First-principles data

crystal	space group	case	method	remark	result
the aqueous cleavage of the Si-N bond of Si(OH)3-N(SiH3)2 (a cluster model of silicon nitride) by water (helped by NH4⁺)	-	3 further explicit waters, etchant at 1 mol/L, associative path	ωB97M-V/SMD//B3LYP-D4	this method missed its lab check; the change with temperature is unreliable; ωB97M-V's Si-N barriers are far below those from measured etch rates	largest free energy barrier at 80 °C measured from the reactants or any preceding minimum 111.8 kJ/mol; decadic logarithm of the Eyring–Polanyi rate per bond in s⁻¹ at 80 °C with etchant at 1 mol dm⁻³ -3.7
the gas-phase reaction tmeda → CH3N(CH3)CHCH2 + HN(CH3)2	-	tmeda: tetramethylethylenediamine	PBE0-D3(BJ)	the same calculation in ωB97M-V missed its lab check on main-group barriers	activation enthalpy ΔH‡ at 298 K, one step 252.9 kJ/mol; single-step activation entropy at 298 K and 1 bar 8 J/(mol K)
SiH3SiH* → SiH3* + SiH* on the Si-terminated (10-11) surface of hexagonal MoSi2	-	-	RPBE//rev-vdW-DF2	not checked against measurements; the surface itself rearranges	reaction energy for separately adsorbed reactants and products -0.54 eV
SiGe (F-43m) with Bi on 6.25% of the Ge sites (1.5×10²¹ cm⁻³)	-	ordered alloy, periodic array of neutral dopants, at the undoped r2SCAN lattice, no spin-orbit coupling	LAK on r2SCAN geometries	not checked against measurements	undoped-host L-valley offset E_L − E_c 0.450 eV; shift of the L-point conduction band valley relative to E_C after doping 0.040 eV
surface of polar Pca21 Hf0.5Zr0.5O2 cut parallel to the (010) plane	-	polar axis c, with water at a chemical potential of -1.0 eV from a free molecule's energy at 0 K, lowest termination found	r2SCAN+rVV10	this method missed its lab check	surface energy 1.11 J/m²
Lu-doped wurtzite AlN with Lu on 8.33% of cation sites	-	(0001) film, biaxial strain ε = 0%, one Al44Lu4N48 quasirandom cell, no domain walls	GGA-PBEsol	the same calculation in r2SCAN+rVV10 missed its lab check	d33,f along the film normal 5.88 pm/V
HfO2/GaN(0001) interface with a nearby oxygen vacancy	-	2.5 Å from the Ga-face GaN (0001) interface (interface 1) into the amorphous HfO2, bonded to 3 Hf	HISS	one site in one model; shallow levels aren't counted; the defect moves or rebonds away from this site; a lower structure may be missing	equilibrium charge state with E_F = E_VBM of GaN 2 e; lowest-energy charge state with the Fermi level at the GaN CBM 0.00 e
cyclo[C(CCH)CHCHCHCH]* on Al/Co-terminated CoAl(110)	-	-	optB88-vdW//rev-vdW-DF2	the same calculation in rev-vdW-DF2 missed its lab check	reaction energy of formation from gaseous CH4 and gaseous H2 7.18 eV
P_Se adjacent to V_Se in the same Se plane, free-standing 2H-WSe2 single layer	-	-	r2SCAN+rVV10	a lower bound, as the guest's own compounds aren't counted; not checked against measurements	formation energy for q = 0, W-rich, with μ_P set by black P 2.66 eV; formation energy for q = 0, Se-rich, with μ_P set by black P 4.28 eV
wurtzite BeO	P63mc	Ge on Be's site, charge +2, no free-carrier scattering, 1e20 defects/cm³	HSE06 (partly with r2SCAN force constants) + T-matrix and Boltzmann transport	the same calculation in r2SCAN missed its lab check on dopants that give free carriers	mean inverse phonon lifetime at 3 THz from the defect mass difference alone 4.1 ns⁻¹; mean inverse phonon lifetime at 4 THz from the defect mass difference alone 24 ns⁻¹; mean inverse phonon lifetime at 6 THz from the defect mass difference alone 390 ns⁻¹; mean inverse phonon lifetime at 8 THz from the defect mass difference alone 100 ns⁻¹; mean inverse phonon lifetime at 12 THz from the defect mass difference alone 51 ns⁻¹; mean inverse phonon lifetime at 16 THz from the defect mass difference alone 73 ns⁻¹
rock-salt YBi	Fm-3m	r2SCAN structure	GGA-PBEsol	without dispersion, so weakly bound layers or chains may lie too far apart	G/A (ballistic) across (001) 0.127 ×10¹⁵ S/m²; G/A (ballistic) across (110) 0.131 ×10¹⁵ S/m²; G/A (ballistic) across (111) 0.134 ×10¹⁵ S/m²
α-Al2O3 (0001) (hydroxylated, bridging OH: 15.3 nm⁻²)	-	Al atom (in C2H6AlO3; bonded to O and C, and to 3 O of the surface) of the adsorbed product of the step O-AlMe2* + O3 → O-AlMe(OOOMe)* (earlier: AlMe3 monomer binds at O-H and loses Me as CH4), adsorbed at an areal density of 0.73/nm²	PBEsol ΔSCF on r2SCAN+rVV10 geometries	not checked against measurements; the product may have lower forms	Al 2p3/2 binding energy shift relative to Al bonded to 3 C in gas-phase trimethylaluminum -2.05 eV
O-deficient, Be-doped monoclinic Hf0.5Zr0.5O2 (P21/c), 9.38% of cation sites holding Be and 4.69% of O sites empty for charge neutrality	-	unstressed, disorder represented by a single Zr15Hf14Be3O61 quasirandom cell	GGA-PBEsol	-	average low-frequency dielectric constant at constant strain 17.9; lowest principal static κ at fixed strain 15.7; middle principal static relative permittivity at fixed strain 18.5; greatest principal value of the static relative permittivity tensor at zero strain change 19.5
wurtzite Al0.75Sc0.25N with silicon substituted on 6.25% of cation sites and a compensating cation-vacancy concentration of 2.08% of cation sites	-	(0001) epitaxial film, -3% biaxial strain, alloy modeled by one Al32Sc12Si3N48 SQS	LDA	not checked against measurements	lattice parameter a 3.098 angstrom; c-axis length 5.088 angstrom
gaseous AuBr	-	name: gold monobromide	ωB97M-V//ωB97X-D3(BJ)	-	ΔE_relax (cation, neutral geometry → cation geometry) 0.00 eV; ΔE_relax (anion, neutral geometry → anion geometry) -0.13 eV
Co-doped Pbcn HfO2 (9.38 cat.% Co) with compensating O vacancies on 4.69% of O sites	-	unstressed, disorder represented by a single Hf29Co3O61 quasirandom cell	r2SCAN+rVV10	not checked against measurements	pseudocubic short-axis length 4.906 angstrom; intermediate pseudocubic lattice parameter 5.201 angstrom; largest pseudocubic lattice parameter 5.674 angstrom
*SiH3SiH2SiH2 → *SiH2SiH2 + *SiH3 on the Si-terminated (111) facet of NiSi2	-	-	harmonic transition-state theory on RPBE//rev-vdW-DF2	-	log10 of the forward rate constant in s⁻¹ at 200 °C 1.4; log10 of the forward rate constant in s⁻¹ at 300 °C 3.2; log10 of the forward rate constant in s⁻¹ at 400 °C 4.6; log10 k_b (s⁻¹ per site, unit coverages) at 300 °C -3.2
Sc(CH3NC(CH3)NCH2)(Me-amd)2 adsorbed on Al/Sc-terminated Al3Sc(111)	-	Me-amd: N,N'-dimethylacetamidinate	rev-vdW-DF2	-	shortest adsorbate-to-substrate N–Sc bond distance 2.29 angstrom; largest Sc-N bond length inside the adsorbate 2.49 angstrom; largest C-N bond length inside the adsorbate 1.47 angstrom; longest carbon-carbon bond length in the adsorbate 1.51 angstrom; largest Sc-C bond length inside the adsorbate 2.67 angstrom
gas-phase reaction Hf(SiCl3)Cl3 → HfCl3 + SiCl3	-	-	ωB97M-V//PBE0-D3(BJ)	not checked against measurements	ΔH_diss(298 K) of the bond 265.1 kJ/mol; Gibbs energy change on reaction at 298 K and 1 bar 212 kJ/mol; Gibbs energy change on reaction at 500 K and 1 bar 173 kJ/mol; Gibbs energy change on reaction at 700 K and 1 bar 134 kJ/mol
I-covered Al3Ti(110) surface with Al termination (atomic I adlayer)	-	A = 1.4 nm²	rev-vdW-DF2	-	work function for an areal density of 0.7 adsorbates per nm² 4.44 eV; mean Bader charge per adsorbate at 0.7 per nm² -0.71 e; work function for an areal density of 2.1 adsorbates per nm² 4.56 eV; mean Bader charge per adsorbate at 2.1 per nm² -0.69 e; work function for an areal density of 2.9 adsorbates per nm² 4.62 eV; mean Bader charge per adsorbate at 2.9 per nm² -0.69 e
bixbyite In2O3	Ia-3	F_i center, charge 0, spin 1/2, about C1 symmetry, nucleus: In with 6 O at 2.11 to 2.24 Å, 4.64 Å from the atom with the most spin	DD-PBE0 on HSE06 geometries	-	C_Q(¹¹⁵In) 113 MHz; N↑ − N↓ in the atom's Voronoi cell 0.000 electrons
reaction Ru(cod)(CO)3(g) + 2 CH3CH(CH3)OH(g) → Ru(s) + 2 CH3C(CH2)OH(g) + 4 C2H4(g) + 3 CO(g)	-	cod: 1,5-cyclooctadiene	ωB97M(2) with measured sublimation enthalpies	the same calculation in ωB97M-V missed its lab check	ΔH_r at 298 K 5.45 eV
amorphous Si44N62H26 (a model of SiN:H at 20 at.% H concentration)	-	one NO molecule, lowest-energy site in one cell, centered 2.2 Å from the nearest atom of the pristine glass, shortest contact N–H 2.25 Å	r2SCAN on r2SCAN+rVV10 geometries	not checked against measurements; the glass is a bond-switching model; the search can miss sites where the gas takes an electron or reacts	ΔE_sol (free gas → dissolved state, negative if exothermic) 0.13 eV
the gas-phase ligand exchange ZrF4 + Si2H6 → ZrHF3 + SiH3SiH2F	-	-	PBE0-D3(BJ)//ωB97X-D3(BJ)	not checked against measurements; the saddle lies below the separated products	enthalpic barrier at 298 K from infinitely separated reactants along the singlet reaction path 91.5 kJ/mol